When NiCs2O3 (space group Cmcm) is calculated with r2SCAN+U, the enthalpy of formation is -1.1 eV per atom.

When Mn5B3 (space group I4/mcm) is calculated with DFT-PBE, the enthalpy of formation is -0.4 eV per atom.